Simulation summary

Task: estimate the transition-state theory on r2SCAN+rVV10 result for the reaction Si-H + CH3OH → Si-OCH3 + H2 of one molecule with one Si-H bond in a-Si:H with 10 at.% H (H$_{12}$Si$_{108}$ model) (a single Si–H bond, 1.49 Å, chosen for a low product, whose attacked Si has 1 H and 3 Si nearest neighbours and whose leaving H has 1 Si) (remark: not checked against measurements; a learned potential made the glass; some cells of the glass have a lower form; no tunnelling or back reaction).
Answer: reaction rate per bond at 400 °C in equilibrium with a gas reservoir at 1 bar (log10 of the value in s⁻¹) -4.2 and reaction rate per bond at 900 °C in equilibrium with a gas reservoir at 1 bar (log10 of the value in s⁻¹) -0.4

Q: What does PBEsol give for Co_2 on clean α-MoO$_3$(010) (lowest-energy structure found, unreacted with the surface) (remark: the same calculation in r2SCAN+rVV10 missed its lab check; an atom lies within the surface; may include a change of the surface itself; includes the cost of raising sunken adatoms to the surface; a cluster changed between flat and heaped in this method; the flat form isn't level)?
A: The per-atom dissociation energy of the supported cluster into isolated adatoms is -0.46 eV and the E$_{detach}$ (one atom to an isolated adatom) is -0.92 eV.

Task: estimate the r2SCAN+rVV10 result for the reaction Si-O + NH3 → Si-NH2 + H-O of one molecule with one Si-O bond in amorphous SiO2 of low density (at one 1.63 Å bond picked for a low transition state and for a low product, with the attacked Si bonded to 4 O, and the leaving O to 2 Si at an angle of 160° to the bond, at the transition state) (remark: the glass is a bond-switching model).
Answer: net Bader charge of the silicon atom under attack 3.22 e, net atomic charge of the leaving O from Bader analysis -1.54 e, Bader charge on the N atom of the molecule -1.53 e and net atomic charge of the transferred H from Bader analysis 0.56 e

Q: What does r2SCAN+rVV10 give for the band of the C-H stretch of CH3 bonded to C (mixed with the C-H stretch of CH2 bonded to C and Ga; one mode per cell) at the reacting site after the step O-H* + GaEt3 → O-GaEt2* + C2H6 on hydroxylated m-HfO$_2$($\bar{1}$11) with 2.3 terminal and 2.3 bridging OH groups per nm² (cell covering 1.3 square nanometres) (remark: not checked against measurements; the product may have lower forms)?
A: The integrated IR absorption intensity per cell, polarised along the surface normal is 26 km/mol.